Simulation summary

- Ru [P6_3/mmc], Ag randomly substituted for Ru, defect-to-lattice-site ratio 6.2:100: PBEsol typical Ag–Ag NN distance 3.57 Å, typical dNN(Ag→Ru) 2.67 Å, typical Ru–Ru NN distance 2.59 Å
- TiSi2 [Fddd], Ag randomly substituted for Ti, defect-to-lattice-site ratio 6.2:100, corresponding to 19% of the titanium positions: PBEsol typical Ag–Ag NN distance 4.27 Å, typical dNN(Ag→Ti) 3.12 Å, typical dNN(Ag→Si) 2.58 Å, typical Ti–Ti NN distance 3.19 Å, typical dNN(Ti→Si) 2.52 Å, typical Si–Si NN distance 2.49 Å